[GGA-PBEsol] Pb2ZrSnO6 (Amm2): hole effective mass (harmonic mean over directions) = 0.635 m_e
[GGA-PBE] Li2H2NCl (Pm) (remark: doubtful): hole effective mass (harmonic mean over directions) = 0.404 m_e
[GGA-PBE] Pb3S2Se (I4/mmm), +0.8% biaxial strain parallel to (001): hole effective mass (harmonic mean over directions) = 0.154 m_e, strain energy per atom = 1.299 meV/atom, mean in-plane normal stress in the tension-positive convention = 0.980 GPa
[revPBE] brannerite-type cadmium metavanadate, under biaxial strain of +3% in the (010) plane, other dimensions fixed: hole effective mass (harmonic mean over directions) = 1.353 m_e
[GGA-PBEsol] ordered In0.25Al0.75P0.5As0.5 (R3m), -1.5% biaxial strain parallel to (0001): hole effective mass (harmonic mean over directions) = 0.274 m_e, strain energy per atom = 5.282 meV/atom, mean in-plane normal stress in the tension-positive convention = -2.489 GPa
[GGA-PBEsol] ScNbO4 (Cmmm), +2.4% shear strain between [100] and [001]: hole effective mass (harmonic mean over directions) = 2.067 m_e, strain energy per atom = 2.716 meV/atom, shear stress component = 3.029 GPa
[GGA-PBEsol] CdZnGeO4 (Imma), +0.5% biaxial strain parallel to (010): hole effective mass (harmonic mean over directions) = 2.707 m_e, strain energy per atom = 0.370 meV/atom, mean in-plane normal stress in the tension-positive convention = 1.175 GPa
[GFN1-xTB (tight binding)] ordered W0.5Mo0.5Se1.75Te0.25 (P3m1), -1.5% biaxial strain parallel to (0001) (remark: doubtful): hole effective mass (harmonic mean over directions) = 0.700 m_e